alpha-quartz SiO2 (P3_221), interstitial Ir, N↑ − N↓ equivalent to 0 μB at q = -1 and 1 μB at q = -2, higher-lying local minimum at q = -2 by DD-r2SCAN (remark: one vibration describes it poorly; from an extrapolated curve; such values missed their lab check) → Huang–Rhys factor in charge state -2, starting from the geometry of charge state -1 110
monoclinic HfO2 (P2_1/c), N substitutional on O, O site in a shell of 3 Hf, mean radius 2.08 Å, charge states +1 and 0 with net moments of 0 μB and 1 μB respectively by HSE06 hybrid DFT (remark: one charge is never the lowest (negative U); a lower electronic state was found; one vibration describes it poorly; from an extrapolated curve; such values missed their lab check) → Huang–Rhys factor in charge state 0, starting from the geometry of charge state +1 110
β-Si3N4 (P6_3/m), C substitutional on Si paired with interstitial H, μ_tot(q = +1) = 0 μB, μ_tot(q = 0) = 1 μB by r2SCAN meta-GGA (remark: one charge is never the lowest (negative U); one vibration describes it poorly; such values missed their lab check) → Huang–Rhys factor in charge state +1, starting from the geometry of charge state 0 10, 1D effective phonon energy ħΩ, charge +1, +1/0 CCD 119 meV, Huang–Rhys factor in charge state 0, starting from the geometry of charge state +1 7.9, 1D effective phonon energy ħΩ, charge 0, +1/0 CCD 122 meV, free-to-bound emission linewidth at 0 K (electron capture in charge state +1) 0.49 eV, luminescence band width at 0 K for capture of a hole by the defect with charge 0 0.59 eV